First-principles data

At the r2SCAN+rVV10 level, a polar Pca2_1 Hf0.5Zr0.5O2(001) slab between the Ti faces of two TiN(111) electrodes shorted together (8 cation planes thick, ordered alloy, rock-salt TiN strained to fit the film, abrupt single-domain model, polarization counted from cubic fluorite, polarized from bottom to top, with one O vacancy between cation planes 6 and 7 from the bottom, on a site that is threefold in the bulk, one per 79 Å², neutral cell) (remark: not checked against measurements; the film became distorted at an interface) shows a distance between the vacant site and its nearest Zr neighbour in the relaxed structure of 2.19 Å, a distance between the vacant site and its nearest O neighbour in the relaxed structure of 2.51 Å and a distance between the vacant site and its nearest Hf neighbour in the relaxed structure of 2.05 Å.
According to r2SCAN+rVV10, a Pca2_1 Hf0.5Zr0.5O2(111) ferroelectric capacitor with Pt(111) electrodes under short-circuit boundary conditions (6 cation planes thick, ordered alloy, fcc Pt strained to fit the film, abrupt single-domain model, polarization counted from cubic fluorite, polarized from bottom to top, with one O vacancy just above cation plane 1 from the bottom (by its place in the cubic fluorite), on a site that is fourfold in the bulk, one per 45 Å², neutral cell) (remark: not checked against measurements; an electrode reconstructed) has a distance between the vacant site and its nearest Zr neighbour in the relaxed structure of 2.22 Å, a distance between the vacant site and its nearest O neighbour in the relaxed structure of 1.97 Å and a distance between the vacant site and its nearest Hf neighbour in the relaxed structure of 2.39 Å.